Calculated properties

| compound | space group | case | method | net moment [μB/atom] |
|---|---|---|---|---|
| Co2Fe7(10-10) slab | P-3m1, No. 164 | 10.3 Å film | DFT (PBEsol) | 2.38 |
| FeCo4Ni3 | R3m | - | DFT (PBEsol) | 1.34 |